LDA predicts that a (010)-oriented orthorhombic PdPtSi<sub>2</sub> surface (space group Pmc2<sub>1</sub>, #26) (18.2 Å film) has a density of states within about 0.2 eV of the Fermi level of 0.417 states/eV per atom.
GGA-PBE gives a (110)-oriented tetragonal PdFeV<sub>2</sub> surface (space group P4/mmm, #123) (5.7 Å film) (remark: doubtful) a density of states within about 0.2 eV of the Fermi level of 1.145 states/eV per atom.
revPBE gives a (110) thin film of Mo (about 9 Å thick, with Ta for the outermost Mo) a density of states within about 0.2 eV of the Fermi level of 0.680 states/eV per atom.
LDA gives a (111)-oriented L12 LiAu<sub>3</sub> surface (6.9 Å film) (remark: doubtful) a density of states within about 0.2 eV of the Fermi level of 0.410 states/eV per atom.
vdW-DF gives the (110) surface of B2 TiCo (space group Pm-3m) (10.5 Å film) a density of states within about 0.2 eV of the Fermi level of 0.909 states/eV per atom, a spin polarisation near the Fermi level of 16.57 % and a largest spin moment on one atom of 0.537 μB.
GGA-PBEsol gives a (001)-oriented monoclinic Al<sub>2</sub>NiCo surface (space group P2<sub>1</sub>, #4) (4.6 Å film) a density of states within about 0.2 eV of the Fermi level of 0.753 states/eV per atom.
WC gives Al a density of states within about 0.2 eV of the Fermi level of 0.381 states/eV per atom and a mean Fermi velocity of 15.04 10⁵ m/s.
LDA predicts that the (10-10) surface of hexagonal FeGe (space group P6/mmm) (14.3 Å film) has a density of states within about 0.2 eV of the Fermi level of 0.770 states/eV per atom, a spin polarisation near the Fermi level of -43.67 % and a largest spin moment on one atom of 2.189 μB.